Relaxed structures from a DFT study of the N vacancy at the perfect basal screw dislocation in GaN (P63mc)

They can include metastable forms and reference structures, such as a clean host or a free molecule. Learned potentials proposed many of the starting structures, and made any amorphous part.

The defect in the dipole's cell (Ga288N287, net moment 1 μB), relaxed in r2SCAN:
575
Lattice="16.6421 -15.5336 1.5917 16.5744 15.5336 -1.592 0 0 12.7345" pbc="T T T"
N 23.266 7.488 -0.741
Ga 10.363 8.087 -0.613
N 12.205 7.453 -0.466
Ga 21.426 8.105 -0.536
N 21.432 10.054 -0.507
Ga 12.205 10.672 -0.48
N 21.446 4.893 -0.416
Ga 12.221 5.502 -0.407
N 17.74 7.456 -0.409
Ga 15.899 8.091 -0.395
N 15.898 10.041 -0.4
Ga 17.737 10.68 -0.401
N 15.914 4.864 -0.3
Ga 17.749 5.506 -0.314
N 17.73 12.631 -0.328
Ga 15.89 13.266 -0.3
N 12.204 2.265 -0.168
Ga 21.437 2.946 -0.206
N 17.752 2.277 -0.083
Ga 15.91 2.915 -0.116
N 15.936 -0.314 0.161
Ga 12.24 0.32 0.192
Ga 17.768 0.328 0.155
N 3.858 2.273 0.205
N 26.089 2.277 0.222
Ga 29.761 2.916 0.155
Ga 15.932 -2.264 0.316
N 21.463 -0.303 0.265
N 12.247 -2.909 0.392
N 17.771 -2.898 0.355
N 10.428 -0.319 0.38
Ga 23.268 0.396 0.375
Ga 10.413 -2.263 0.527
Ga 21.468 -2.256 0.461
N 10.409 -5.478 0.63
Ga 7.609 2.904 0.566
N 7.613 4.853 0.618
Ga 26.099 5.552 0.554
Ga 23.313 -4.833 0.69
N 23.307 -2.869 0.689
Ga 24.375 3.055 0.825
Ga 24.211 8.104 0.835
Ga 6.7 -4.843 0.915
N 24.259 4.987 0.852
N 27.007 -5.492 0.959
N 6.689 -2.889 0.952
Ga 9.444 5.49 0.974
N 9.429 7.443 0.962
Ga 27.007 -2.264 1.066
N 20.503 7.462 1.076
Ga 13.134 8.089 1.132
N 13.134 10.039 1.117
Ga 20.501 10.685 1.103
N 28.842 -2.912 1.206
Ga 4.852 -2.27 1.165
N 27.012 -0.316 1.206
N 13.15 4.861 1.208
Ga 20.512 5.513 1.18
N 14.974 7.454 1.197
Ga 18.662 8.095 1.174
N 18.662 10.046 1.182
Ga 14.972 10.677 1.193
Ga 6.643 0.35 1.312
N 9.392 2.25 1.252
N 18.683 4.866 1.285
Ga 14.985 5.504 1.274
N 14.966 12.627 1.276
Ga 18.654 13.268 1.271
N 4.835 -0.319 1.384
N 32.528 -0.318 1.449
Ga 28.839 0.315 1.397
Ga 13.139 2.914 1.412
Ga 1.143 0.328 1.474
N 14.973 2.272 1.482
N 20.563 2.28 1.481
Ga 18.692 2.917 1.483
N 15.013 -13.264 1.704
Ga 18.678 -12.613 1.744
Ga 15.003 0.324 1.732
N 28.836 2.261 1.733
N 13.177 -0.319 1.798
N 18.711 -0.308 1.774
Ga 20.547 0.335 1.825
Ga 4.793 2.925 1.838
Ga 27.024 2.913 1.845
N 18.698 -10.662 1.906
Ga 15.022 -10.028 1.903
N 15.009 -2.905 1.92
Ga 18.698 -2.262 1.939
N 13.188 -10.67 1.95
Ga 20.534 -10.021 2
N 15.011 -8.078 1.985
Ga 13.173 -7.439 2.043
Ga 18.696 -7.437 2.013
N 18.701 -5.486 2.013
Ga 15.011 -4.854 1.996
Ga 13.171 -2.267 1.959
Ga 9.444 0.321 1.963
N 6.587 2.241 2.026
N 20.534 -8.072 2.105
N 13.172 -5.491 2.066
Ga 20.541 -4.848 2.098
N 20.538 -2.891 2.055
N 27.005 4.856 2.108
N 9.485 -8.044 2.193
Ga 9.476 -4.848 2.24
N 9.464 -2.898 2.159
N 24.22 -0.2 2.182
Ga 6.663 5.488 2.2
Ga 24.235 -7.447 2.318
N 24.24 -5.49 2.297
Ga 24.223 -2.203 2.299
N 23.268 7.474 2.447
N 7.637 -5.478 2.484
Ga 26.07 -4.84 2.534
Ga 7.639 -2.255 2.536
Ga 23.283 5.536 2.489
N 26.05 -2.879 2.624
N 10.39 4.851 2.605
Ga 10.364 8.085 2.566
N 12.205 7.452 2.716
Ga 21.429 8.101 2.65
N 21.433 10.05 2.677
Ga 12.204 10.673 2.702
N 3.918 -2.898 2.757
Ga 29.768 -2.269 2.824
N 7.685 -0.312 2.753
Ga 26.048 0.328 2.801
Ga 10.379 2.908 2.842
N 21.457 4.872 2.775
Ga 12.221 5.501 2.775
N 17.738 7.456 2.773
Ga 15.898 8.092 2.788
N 15.898 10.042 2.783
Ga 17.737 10.68 2.783
N 15.911 4.865 2.879
Ga 17.746 5.507 2.866
N 17.73 12.63 2.855
Ga 15.89 13.266 2.882
N 2.073 -0.316 3.04
N 29.765 -0.32 2.981
Ga 3.898 0.338 3.026
N 12.205 2.265 3.011
Ga 31.595 0.322 3.057
N 17.734 2.273 3.076
Ga 15.9 2.915 3.056
Ga 21.442 2.928 3.068
N 17.756 -13.26 3.314
Ga 15.924 -12.62 3.317
N 15.932 -0.317 3.34
Ga 17.763 0.327 3.333
Ga 12.24 0.32 3.373
N 26 2.244 3.398
N 3.858 2.273 3.389
Ga 29.734 2.911 3.352
N 15.938 -10.67 3.484
Ga 17.774 -10.027 3.504
N 17.768 -2.903 3.532
Ga 15.93 -2.267 3.498
N 21.47 -0.309 3.485
Ga 24.121 2.867 3.477
N 21.463 -10.658 3.594
Ga 12.263 -10.028 3.567
N 12.245 -8.079 3.639
N 17.771 -8.077 3.595
Ga 15.932 -7.442 3.579
N 15.933 -5.492 3.589
Ga 17.772 -4.854 3.596
N 12.246 -2.913 3.575
N 10.428 -0.321 3.563
Ga 21.465 -7.445 3.714
N 21.47 -5.492 3.703
Ga 12.247 -4.859 3.665
Ga 10.412 -2.265 3.712
Ga 21.461 -2.273 3.659
Ga 7.61 2.903 3.749
Ga 26.043 5.474 3.74
Ga 10.407 -7.436 3.786
N 10.406 -5.488 3.821
Ga 23.283 0.321 3.804
N 7.614 4.852 3.801
N 23.302 -8.092 3.886
Ga 23.307 -4.849 3.868
N 23.298 -2.892 3.869
N 24.216 4.788 4.018
Ga 24.203 8.082 4.031
N 27.007 -5.495 4.132
Ga 6.701 -4.847 4.103
N 6.689 -2.892 4.138
N 9.431 7.442 4.145
Ga 9.445 5.489 4.157
Ga 27.003 -2.259 4.26
N 20.501 7.452 4.256
Ga 13.133 8.087 4.314
N 13.133 10.037 4.298
Ga 20.504 10.676 4.289
N 28.839 -2.912 4.389
Ga 4.852 -2.272 4.351
N 27.003 -0.312 4.402
N 9.393 2.249 4.435
N 13.149 4.86 4.391
Ga 20.506 5.505 4.375
N 14.974 7.454 4.379
Ga 18.662 8.092 4.357
N 18.663 10.042 4.365
Ga 14.972 10.676 4.376
Ga 6.643 0.349 4.496
N 18.667 4.87 4.465
Ga 14.984 5.503 4.456
N 14.967 12.626 4.458
Ga 18.656 13.266 4.455
N 4.836 -0.321 4.568
N 32.528 -0.318 4.63
Ga 28.822 0.325 4.585
N 20.447 2.26 4.637
Ga 13.137 2.913 4.593
Ga 1.142 0.327 4.657
N 14.97 2.271 4.661
Ga 18.636 2.921 4.656
N 14.995 -13.264 4.892
Ga 18.677 -12.614 4.929
Ga 15 0.322 4.912
N 28.763 2.271 4.914
N 13.175 -0.321 4.98
N 18.675 -0.324 4.955
Ga 20.499 0.323 5.016
Ga 4.794 2.924 5.021
N 13.178 -10.675 5.139
N 18.697 -10.664 5.091
Ga 15.013 -10.032 5.088
N 15.007 -2.909 5.102
Ga 13.17 -2.27 5.142
Ga 18.687 -2.274 5.123
Ga 9.444 0.32 5.146
Ga 26.902 2.905 5.055
Ga 20.533 -10.024 5.185
N 15.008 -8.082 5.168
Ga 13.169 -7.447 5.228
Ga 18.692 -7.444 5.197
N 18.693 -5.495 5.196
Ga 15.009 -4.858 5.179
N 20.52 -2.921 5.233
N 6.589 2.24 5.209
N 20.532 -8.077 5.289
N 13.171 -5.498 5.25
Ga 20.534 -4.868 5.279
N 9.462 -2.903 5.343
N 26.975 4.847 5.302
N 9.462 -8.099 5.377
Ga 9.471 -4.853 5.426
N 24.283 -0.376 5.381
Ga 6.664 5.486 5.384
Ga 24.235 -7.453 5.501
N 24.24 -5.498 5.481
Ga 24.245 -2.304 5.495
N 23.276 7.395 5.627
N 7.634 -5.496 5.671
Ga 26.082 -4.869 5.72
Ga 7.638 -2.256 5.72
Ga 23.28 5.41 5.669
N 26.077 -2.923 5.815
N 10.39 4.85 5.789
Ga 10.366 8.076 5.753
Ga 21.443 8.07 5.831
N 3.92 -2.905 5.942
N 7.685 -0.313 5.936
N 12.208 7.448 5.9
N 21.439 10.029 5.859
Ga 12.208 10.668 5.887
Ga 29.769 -2.269 6.004
Ga 26.034 0.315 6.023
Ga 10.379 2.907 6.025
N 21.432 4.841 5.953
Ga 12.222 5.498 5.959
N 17.737 7.456 5.956
Ga 15.897 8.091 5.971
N 15.897 10.041 5.965
Ga 17.737 10.678 5.966
N 17.731 12.629 6.038
N 23.05 2.07 6.128
N 15.904 4.864 6.063
Ga 17.74 5.507 6.052
Ga 15.892 13.265 6.064
N 2.074 -0.318 6.222
N 29.768 -0.318 6.158
Ga 3.899 0.337 6.209
Ga 31.597 0.323 6.237
N 12.206 2.264 6.195
Ga 15.885 2.915 6.243
Ga 21.371 2.882 6.218
N 17.712 2.27 6.266
N 17.753 -13.261 6.497
Ga 15.92 -12.62 6.497
N 15.919 -0.321 6.525
Ga 17.746 0.323 6.519
Ga 29.718 2.91 6.516
Ga 12.24 0.318 6.556
N 3.859 2.272 6.572
N 15.936 -10.671 6.666
Ga 12.238 -10.04 6.749
Ga 17.771 -10.029 6.688
N 17.763 -2.91 6.719
Ga 15.926 -2.27 6.682
N 21.402 -0.38 6.652
N 10.428 -0.323 6.746
N 26 2.239 6.667
N 21.464 -10.659 6.778
N 12.236 -8.087 6.821
N 17.769 -8.08 6.78
Ga 15.929 -7.445 6.763
N 15.93 -5.495 6.773
Ga 12.242 -4.865 6.846
Ga 17.769 -4.86 6.78
N 12.244 -2.917 6.758
Ga 21.441 -2.307 6.839
Ga 23.212 0.292 6.832
Ga 21.463 -7.451 6.899
N 21.463 -5.501 6.89
Ga 10.411 -2.267 6.895
Ga 7.611 2.902 6.934
Ga 26.049 5.488 6.941
Ga 10.395 -7.456 6.96
N 10.402 -5.502 7
N 7.614 4.851 6.987
N 23.302 -8.095 7.071
Ga 23.304 -4.871 7.06
N 23.285 -2.924 7.063
Ga 24.198 8.065 7.201
N 27.013 -5.508 7.324
Ga 6.7 -4.852 7.285
N 6.689 -2.897 7.321
Ga 24.22 2.888 7.286
N 24.225 4.833 7.275
Ga 9.446 5.486 7.342
N 9.432 7.437 7.332
Ga 27.015 -2.275 7.445
N 20.502 7.449 7.439
Ga 4.853 -2.273 7.534
Ga 20.505 5.498 7.546
Ga 13.134 8.085 7.499
Ga 18.664 8.09 7.539
N 13.136 10.034 7.484
N 18.664 10.041 7.548
Ga 20.505 10.672 7.467
N 28.851 -2.918 7.573
N 27.028 -0.33 7.59
N 9.395 2.249 7.62
N 13.148 4.859 7.576
N 18.662 4.869 7.649
Ga 14.982 5.503 7.642
N 14.975 7.453 7.564
Ga 14.974 10.675 7.56
N 14.973 12.624 7.642
Ga 18.656 13.264 7.637
Ga 6.643 0.349 7.68
N 4.836 -0.322 7.752
N 32.531 -0.318 7.809
Ga 1.145 0.326 7.838
Ga 28.84 0.317 7.769
N 20.412 2.254 7.838
Ga 13.134 2.912 7.78
Ga 18.619 2.918 7.847
N 14.965 2.271 7.852
N 14.985 -13.262 8.067
Ga 18.679 -12.614 8.11
N 18.66 -0.328 8.142
Ga 14.996 0.321 8.1
N 28.812 2.263 8.108
N 13.171 -0.322 8.165
Ga 20.484 0.321 8.18
Ga 4.794 2.924 8.205
Ga 26.985 2.909 8.249
N 13.171 -10.675 8.316
N 18.698 -10.664 8.273
Ga 15.008 -10.033 8.268
N 15.006 -2.91 8.288
Ga 13.168 -2.271 8.325
Ga 18.682 -2.275 8.308
Ga 9.445 0.32 8.329
Ga 20.534 -10.025 8.369
N 15.005 -8.082 8.352
Ga 13.165 -7.447 8.407
Ga 18.692 -7.444 8.381
N 13.169 -5.498 8.432
N 18.691 -5.496 8.382
Ga 15.007 -4.859 8.363
N 20.516 -2.922 8.433
N 6.589 2.24 8.393
N 20.532 -8.077 8.476
Ga 20.532 -4.868 8.469
N 9.462 -2.907 8.525
N 24.282 -0.344 8.494
N 26.997 4.855 8.492
N 9.466 -8.093 8.567
Ga 9.469 -4.86 8.604
Ga 6.664 5.487 8.569
Ga 24.236 -7.457 8.688
N 24.242 -5.504 8.67
Ga 24.244 -2.279 8.661
N 7.632 -5.507 8.849
N 23.271 7.435 8.82
Ga 26.081 -4.868 8.904
Ga 7.639 -2.256 8.902
Ga 23.272 5.476 8.882
Ga 10.366 8.079 8.938
N 26.073 -2.92 8.997
N 10.39 4.85 8.976
Ga 21.434 8.084 9.014
N 21.436 10.039 9.043
N 3.92 -2.908 9.123
N 7.687 -0.314 9.118
N 21.435 4.865 9.137
Ga 12.222 5.499 9.145
N 12.208 7.449 9.085
N 17.737 7.458 9.14
Ga 12.209 10.668 9.07
Ga 17.737 10.678 9.149
Ga 29.777 -2.273 9.188
Ga 26.048 0.318 9.184
N 23.176 2.209 9.174
Ga 10.38 2.907 9.212
N 15.905 4.865 9.249
Ga 17.741 5.508 9.235
Ga 15.897 8.091 9.155
N 15.898 10.041 9.15
N 17.732 12.629 9.222
Ga 15.892 13.265 9.249
N 29.784 -0.324 9.342
N 2.074 -0.318 9.406
Ga 3.899 0.338 9.392
Ga 31.609 0.321 9.42
N 12.207 2.265 9.384
Ga 15.885 2.916 9.433
Ga 21.401 2.908 9.351
N 17.708 2.272 9.464
N 17.755 -13.261 9.676
Ga 15.923 -12.619 9.671
N 15.918 -0.319 9.712
Ga 12.24 0.319 9.742
Ga 17.746 0.326 9.706
Ga 29.76 2.916 9.698
N 15.937 -10.669 9.844
N 21.437 -0.33 9.819
N 3.858 2.273 9.755
N 26.023 2.257 9.842
Ga 12.253 -10.03 9.933
Ga 17.773 -10.027 9.87
Ga 15.93 -7.442 9.944
N 12.246 -2.913 9.943
N 17.762 -2.906 9.908
Ga 15.925 -2.268 9.867
N 10.428 -0.321 9.93
Ga 23.245 0.354 9.926
N 21.464 -10.659 9.963
N 12.241 -8.079 10.006
N 17.77 -8.077 9.965
N 15.931 -5.493 9.956
Ga 12.244 -4.86 10.029
Ga 17.77 -4.856 9.965
Ga 21.458 -2.276 10.015
Ga 10.401 -7.442 10.142
Ga 21.465 -7.446 10.084
N 21.469 -5.495 10.076
Ga 10.412 -2.265 10.076
Ga 7.61 2.903 10.118
Ga 26.064 5.513 10.121
N 10.405 -5.492 10.182
Ga 23.307 -4.855 10.241
N 23.295 -2.902 10.24
N 7.614 4.852 10.171
N 23.302 -8.094 10.258
Ga 24.206 8.102 10.382
N 27.012 -5.504 10.508
Ga 6.7 -4.849 10.463
N 6.689 -2.894 10.501
Ga 24.253 2.929 10.515
N 24.237 4.872 10.466
Ga 9.444 5.49 10.526
N 9.431 7.443 10.516
Ga 27.019 -2.271 10.621
N 20.499 7.461 10.624
Ga 4.852 -2.272 10.715
Ga 20.502 5.511 10.727
N 14.975 7.454 10.749
Ga 13.134 8.087 10.684
Ga 18.66 8.094 10.723
N 13.135 10.036 10.669
N 18.662 10.045 10.733
Ga 14.973 10.675 10.744
Ga 20.502 10.681 10.65
N 28.852 -2.918 10.756
N 27.039 -0.324 10.759
N 9.393 2.249 10.804
N 13.15 4.86 10.762
N 18.668 4.871 10.832
Ga 14.986 5.503 10.828
N 14.969 12.625 10.827
Ga 18.655 13.267 10.822
N 4.836 -0.321 10.935
Ga 28.854 0.318 10.945
Ga 6.643 0.35 10.863
N 32.533 -0.319 10.998
Ga 1.146 0.327 11.024
N 14.973 2.273 11.045
N 20.471 2.277 11.005
Ga 13.139 2.913 10.969
Ga 18.652 2.92 11.021
N 15.013 -13.264 11.251
Ga 18.678 -12.613 11.292
N 18.685 -0.316 11.321
Ga 15 0.324 11.287
N 28.85 2.265 11.279
N 13.175 -0.319 11.351
Ga 20.51 0.342 11.358
Ga 4.793 2.925 11.388
Ga 27.042 2.932 11.397
N 13.188 -10.669 11.497
N 18.698 -10.662 11.456
Ga 15.021 -10.027 11.45
N 15.011 -8.078 11.535
Ga 15.01 -4.855 11.547
N 15.008 -2.905 11.474
Ga 13.17 -2.267 11.51
Ga 18.692 -2.266 11.489
Ga 9.445 0.32 11.513
Ga 20.534 -10.021 11.553
Ga 13.173 -7.439 11.589
Ga 18.695 -7.438 11.564
N 13.172 -5.491 11.615
N 18.698 -5.487 11.565
N 20.53 -2.899 11.611
N 6.587 2.241 11.577
N 9.47 -8.071 11.749
N 20.534 -8.073 11.66
Ga 20.539 -4.852 11.65
N 9.464 -2.897 11.708
N 24.292 -0.303 11.664
N 27.021 4.876 11.662
Ga 9.474 -4.845 11.786
Ga 24.249 -2.246 11.833
Ga 6.663 5.489 11.751
Ga 24.235 -7.447 11.872
N 24.241 -5.491 11.854
N 7.637 -5.481 12.032
Ga 23.27 5.547 12.041
Ga 26.079 -4.857 12.084
Ga 7.638 -2.254 12.084
N 26.071 -2.907 12.173
N 10.39 4.851 12.158
N 3.919 -2.901 12.306
N 7.686 -0.312 12.302
Ga 26.067 0.34 12.34
N 23.216 2.257 12.314
Ga 29.773 -2.273 12.373
Ga 10.379 2.908 12.395
N 29.777 -0.323 12.53
N 2.073 -0.316 12.592
Ga 3.898 0.339 12.576
Ga 31.605 0.321 12.606
N 17.76 -13.261 12.862
Ga 15.931 -12.618 12.861
N 15.941 -10.668 13.031
N 21.464 -10.658 13.145
Ga 12.274 -10.018 13.112
Ga 17.776 -10.024 13.054
N 17.772 -8.074 13.148
Ga 15.933 -7.439 13.129
N 15.935 -5.489 13.14
Ga 17.774 -4.85 13.148
N 12.25 -8.07 13.188
Ga 12.249 -4.854 13.213
Ga 10.413 -7.423 13.321
Ga 21.467 -7.437 13.266
N 21.475 -5.481 13.257
N 23.302 -8.09 13.439
